DFT results

Sc4Ir7Ge6 (Im-3m), Si substituting for Ge, 1 in 12; PBEsol; substitution energy: -0.63 eV
Ta3W2 (I4/mmm), Nb substituting for W, 1 in 10; HSE06; substitution energy: 0.26 eV
TiIrCoSi (F-43m), As substituting for Si, 1 in 8; PBEsol (remark: not the ground state); substitution energy: 1.88 eV
L10 VIr, Nb_V, site fraction 1/16; PET-MAD-S 1.6 (machine-learned potential); substitution energy: 0.03 eV
InAl3P4 (P-4m2), Ga_Al (site 1 of 2), site fraction 1/12; PBEsol; substitution energy: 0.38 eV
ZrSn4S10, P_S (site 2 of 5) in a sheet, site fraction 1/20; HSE06 (remark: doubtful: it includes the strain energy of another functional's geometry); substitution energy: 2.33 eV
CrB-type YSi (Cmcm), In substituting for Si, 1 in 16; OFR2 (remark: doubtful: it includes the strain energy of another functional's geometry); substitution energy: 0.92 eV
Sr4SbTe3 (Pm-3m), Pb_Sb, site fraction 1/4; MACE-MPA-0 (machine-learned potential); substitution energy: 1.23 eV
La8As3PS4 (R-3m), Se_S (site 2 of 2), site fraction 1/8; HSE06 (remark: doubtful: it includes the strain energy of another functional's geometry); substitution energy: 0.28 eV
TaNi9Zn2 (P4/mmm), In_Zn, site fraction 1/8; PET-OMat-S (machine-learned potential); substitution energy: 0.32 eV
chalcopyrite CuAlSe2 (I-42d), S substituting for Se, 1 in 16; SevenNet-0 (machine-learned potential); substitution energy: -0.31 eV
Hf3Te2 (I4/mmm), Ta substituting for Hf (13-fold site), 1 in 15; rVV10; substitution energy: 0.81 eV
MgZr5In6 (P-1), Sc_Zr (next to 8 In, 1 Mg and 3 Zr), site fraction 1/10; r²SCAN+SOC (remark: doubtful: it includes the strain energy of another functional's geometry); substitution energy: -0.24 eV
2H-TaSe2 (P63/mmc), Ru_Ta, site fraction 1/8; rVV10; substitution energy: 0.56 eV
PdGa (P213), Sn substituting for Ga, 1 in 16; SevenNet-0 (machine-learned potential); substitution energy: 0.53 eV
K5CuSb2 (R-3m), Ag substituting for Cu, 1 in 4; SevenNet-0 (machine-learned potential); substitution energy: -0.32 eV
ScCuZrSe4 (Imma), Ti_Sc, site fraction 1/4; r2SCAN; substitution energy: 1.60 eV
Ca3Co2O6 (R-3c), Pt_Co (site 1 of 2), site fraction 1/8; r2SCAN; substitution energy: 2.13 eV
Ba5Ag3 (Fmmm), Mg_Ag (10-fold site), site fraction 1/12; PBEsol; substitution energy: 0.23 eV
CaIrAl4Si2 (P4/mmm), Sr_Ca, site fraction 1/4; PBEsol; substitution energy: -0.15 eV
Y12Ni6Sn (Im-3), Ag_Ni, site fraction 1/12; PBEsol; substitution energy: 0.58 eV
SiGe (C2), As_Ge (site 2 of 3), site fraction 1/15; MACE-MPA-0 (machine-learned potential); substitution energy: 0.06 eV
Al4PAsSb2 (P3m1), Ga_Al (next to 1 As and 3 Sb), site fraction 1/36; r2SCAN; substitution energy: 0.14 eV
HfTa3V4C8 (Pm), Nb_V (site 2 of 4), site fraction 1/8; r²SCAN+SOC (remark: doubtful: it includes the strain energy of another functional's geometry); substitution energy: -0.26 eV